Simulation summary

HSE06 gives NbNI (P4/nmm) a calculated energy band gap of 0.00 eV.

HSE06 gives CsTlF₃ (Fm3̄m) a calculated minimum direct band gap of 3.91 eV.

PBEsol gives Li7Ti2Ag6 (I4/mmm) a V/N of 15.9 Å^3/atom.

PBE+U predicts that MnPa2O6 (C2/c) has a mass density of 8.80 g/cm^3.

HSE06 gives Pb₂HfZrO₆ (Cm) a calculated minimum direct band gap of 3.71 eV, a mass density of 8.94 g/cm^3 and an energy relative to competing phases of 43 meV per atom.

r2SCAN predicts that CaY₃Au₆ (P4/mmm) has a bulk modulus B of 90 GPa.

r2SCAN gives vanadium pentoxide (V₂O₅) (Fdd2) a mass density of 2.37 g/cm^3, an energy relative to competing phases of 49 meV per atom and an E_coh of 5.79 eV per atom. In the lab, V2O5 (Pmmn) shows a density of 3.357 g/cm³. In the lab, V2O5 (orthorhombic, Pmmn) shows a cohesive energy of 3802 kJ/mol (atomization energy at 0 K).

r2SCAN predicts that SrAg₃Al₂ (P6/mmm) has a formation energy from the elements of -0.23 eV per atom.

r2SCAN+rVV10 gives SrYb2F6 (P-6) a formation energy from the elements of -4.13 eV per atom.

r2SCAN+U predicts that Mn₂SnO₆ (P4₂/mnm) has a largest local moment of 2.58 μB, a spontaneous magnetization of 0.00 T and an energy by which FM order is favored over the best competing order of -22 meV per magnetic atom.

PBE predicts that V₂Rh₄ZnGa (P4/mmm) has a formation energy from the elements of -0.45 eV per atom.

PBE predicts that Mg₄PdO₅ (R3̄m) has a largest local moment of 1.19 μB, a spontaneous magnetization of 0.23 T and an energy by which FM order is favored over the best competing order of 0.0 meV per magnetic atom.

r2SCAN predicts that Mn₄RuB₂P (I4/mcm) has a formation energy from the elements of -0.43 eV per atom.

r2SCAN+rVV10 gives Li₅CuAs₂ (P6̄m2) a mass density of 3.42 g/cm^3, an energy relative to competing phases of 7 meV per atom, an E_coh of 2.98 eV per atom and a density of states at the Fermi level of 0.04 per eV per atom.

HSE06 gives stannane (SnH₄) (I4̄3m) a calculated energy band gap of 6.75 eV.

r2SCAN+U predicts that CaMnTc2O6 (Pc) has a formation energy from the elements of -2.16 eV per atom.